Calculated properties

DFT (LDA) gives an atomically thin sheet of Sn5Mg3O8 (#35) (2L) a theoretical VBM–CBM gap of 1.3 eV.
hybrid DFT (HSE06) predicts that Rh3MgB (#38) has a DOS near E_F (about ±0.4 eV) of 0.516 states/eV per atom.
DFT (r2SCAN) gives a Sb substitutional on Co (6-fold site) in Co7Hf4Ge6 (#229) (sublattice concentration 1/14) an a of 7.902 angstrom, an average distance from the dopant site to its 6 nearest neighbors of 2.684 angstrom and a change in cell volume per atom of 4.791 %.
EAM (force field) predicts that Co7Cu (Imm2) (remark: without LO-TO splitting) has a top zone-centre optical mode of 316 1/cm.
DFT (LDA) predicts that a Cu4Ag3(100) slab (#139) (4.2 Å thick film) has an E_vac − E_F of 4.4 eV.
HSE06+D3(BJ) predicts that an atomically thin sheet of Mo3S2Se4 (#8) (2L) has a theoretical VBM–CBM gap of 1.4 eV.
r2SCAN+SOC gives a neutral Ti antisite on the Hf site (next to 2 C and 4 N) in ordered Hf1.5Ti0.5CN (#123) (32-atom supercell, referenced to the pure elements) a defect formation enthalpy ΔH_f of 0.4 eV.
r2SCAN+SOC gives ordered TaW0.5Mo0.5S4 (#156) a DOS near E_F (about ±0.4 eV) of 0.307 states/eV per atom.
mBEEF gives the (100) surface of Mg5STe4 (I-4m2) (4.5 Å film) (remark: doubtful: the cells may differ in a second way, such as a distortion that only some of them made, so their differences needn't come from the stated change) an electron affinity of 3.0 eV.
DFT (r2SCAN) predicts that Hf3TaPt4Si4 (Pm) has a crystallographic density D_x of 14.15 g/cc, a mean NN distance of 2.530 angstrom, an a of 6.520 angstrom, a b of 3.867 angstrom, a unit cell dimension c of 7.492 angstrom and a conventional-cell β of 90.22 °.
hybrid DFT (HSE06) gives a Pb substitutional on Si in stannite-type ZnCu2SiTe4 (sublattice concentration 1/5) (remark: doubtful: it includes the strain energy of another functional's geometry) a substitution energy of 0.3 eV.
DFT-PBEsol gives a Sn substitutional on Ta (site 1 of 2) in TaTiC (#160) (sublattice concentration 1/8) a substitution energy of 2.5 eV.
hybrid DFT (HSE06) predicts that a Pb substitutional on Ti in C54 titanium disilicide (sublattice concentration 1/12) has a substitution energy of 6.3 eV.
DFT (r2SCAN) predicts that a neutral vacant Hf site (next to 3 Co, 1 Ni and 6 Si) in NiCo2Hf3Si3 (#156) (36-atom supercell) has a DOS near E_F (about ±0.4 eV) of 0.521 states/eV per atom, a degree of spin polarisation around E_F of 0.44 %, a net μ_spin per cell of 3.648 Bohr magnetons and a largest single-site spin moment (m_max) of 1.248 Bohr magnetons.
r2SCAN+D3(BJ)-ATM predicts that a P substitutional on O (site 3 of 3) in La4Ba3O9 (#146) (sublattice concentration 1/18) has a net μ_spin per cell of 1 Bohr magnetons and a largest single-site spin moment (m_max) of 0.624 Bohr magnetons.
HISS predicts that a K3OBr(100) slab (#127) (18.2 Å thick film) has an electron affinity of 0.6 eV.